Calculated properties

Formula & Symmetry & Theory & Volume per atom [A^3/atom] \\
\hline
Mn7Ni8Be & Pm-3m & r2SCAN meta-GGA & 12 \\
TiCrB$_3$ & Cmcm & r2SCAN meta-GGA & 9 \\
Ir4Zn2GaAl & P4/mmm & DFT (PBEsol) & 13 \\
L12 ErAl$_3$ & - & r2SCAN meta-GGA & 19 \\